First-principles data

At the SevenNet-0 (machine-learned potential) level, a neutral V vacancy (site 4 of 5) in V12Ga3Sn (Pmmm) (32-atom cell, from the pure elements) shows a formation energy E_f of 1.21 eV. At the r2SCAN meta-GGA level, the (001) surface of TiMnSb (Pnma, no. 62) (11.7 Å film) (remark: doubtful) shows a density of states within about 0.2 eV of the Fermi energy of 0.524 states/eV per atom, a spin polarisation near the Fermi level of -70.78 % and a maximum site-projected spin moment of 4.331 Bohr magnetons. According to rev-vdW-DF2+U, Br at the Cl position (Br_{Cl}) in VH₄O₂Cl₂ (C2/m, no. 12) (1 in 10) (remark: not the ground state) has a total magnetic moment per cell of 15 Bohr magnetons and a maximum site-projected spin moment of 2.717 Bohr magnetons. At the rev-vdW-DF2 level, SrPb₂O₂Cl₂ (C2/m, no. 12) shows an atomic volume of 24.3 Å³ per atom. At the DFT (PBEsol) level, Rb₂ZnAsH (P2₁/m, no. 11) shows a bulk modulus of 20 GPa. According to DFT (PBEsol), the (001) surface of Y₂Al₃Si₂ (C2/m, no. 12) (12.9 Å film) has a workfunction of 3.80 eV. At the DFT (PBEsol) level, a neutral Nb-on-Ga antisite in Nb2GaN (P63/mmc) (32-atom cell) shows a density of states within about 0.4 eV of the Fermi energy of 0.514 states/eV per atom. According to r2SCAN meta-GGA, the (001) surface of rock-salt PbPo (9.9 Å film) has a surface energy σ of 0.24 J/m2.